{"compound": "Si8Ge3C3Sn2", "space_group": "No. 156", "method": "DFT (PBE)", "theoretical band-gap energy [eV]": 0.00}
{"compound": "gold indium chloride (AuInCl4)", "space_group": "No. 12", "system": "pressure: 2 GPa", "method": "hybrid DFT (HSE06)", "theoretical band-gap energy [eV]": 2.27}
{"compound": "PbGeSi2O8", "space_group": "No. 5", "method": "PW91", "theoretical band-gap energy [eV]": 2.05}
{"compound": "yttrium indium aluminum nitride (YInAlN3)", "space_group": "No. 107", "system": "pressure: 7.5 GPa", "method": "DFT (LDA)", "theoretical band-gap energy [eV]": 0.80}
{"compound": "Ga2AlN2As", "space_group": "No. 156", "system": "uniaxially strained by +2.4% along [11-20]", "method": "DFT (PBEsol)", "theoretical band-gap energy [eV]": 0.00}
{"compound": "ordered W0.25Mo0.75S2", "space_group": "No. 44", "method": "vdW-DF-C09", "theoretical band-gap energy [eV]": 0.77}
{"compound": "scandium gallium aluminum nitride (ScGa2Al2N5)", "space_group": "No. 160", "system": "pressure: 2.5 GPa", "method": "SCAN", "theoretical band-gap energy [eV]": 3.06}
{"compound": "Ba-Zr-Au-Al compound BaZrAu4Al4", "space_group": "No. 99", "system": "pressure: 2 GPa", "method": "optB88-vdW", "theoretical band-gap energy [eV]": 0.00}